First-principles data

orthorhombic Ag₂Ta₂O₃F₆ (P2₁2₁2₁); r2SCAN meta-GGA; r2SCAN gap without the coupling 3.42 eV
FeNi3Al4 (P4/mmm); r2SCAN meta-GGA; mean Bader basin volume (Fe) 17.4 Å³; mean Bader basin volume (Ni) 17.8 Å³; mean Bader basin volume (Al) 6.2 Å³
CsRb4K3F8 (R-3m); r2SCAN meta-GGA; mean Bader basin volume (Cs) 33.4 Å³; mean Bader basin volume (Rb) 26.2 Å³; mean Bader basin volume (K) 20.6 Å³; mean Bader basin volume (F) 18.4 Å³
orthorhombic K₂Cu(CO₃)₂ (Fdd2); r2SCAN meta-GGA; net magnetic moment 0.09 μB/atom